According to a collision-limit estimate on ωB97M-V//PBE0-D3(BJ), the gas-phase reaction InH2(NEtMe) → InH2 + NEtMe (remark: not checked against measurements) has a log10 of an upper bound on the high-pressure rate constant in s⁻¹ (200 °C) of -10.2, a log10 of an upper bound on the high-pressure rate constant in s⁻¹ (300 °C) of -5.2 and a log10 of an upper bound on the high-pressure rate constant in s⁻¹ (400 °C) of -1.7. At the a collision-limit estimate on CCSD(T)//PBE0-D3(BJ) level, the gas-phase reaction NBr3 → NBr2 + Br (remark: not checked against measurements) shows a log10 of an upper bound on the high-pressure rate constant in s⁻¹ (200 °C) of 4.0, a log10 of an upper bound on the high-pressure rate constant in s⁻¹ (300 °C) of 6.3 and a log10 of an upper bound on the high-pressure rate constant in s⁻¹ (400 °C) of 7.8.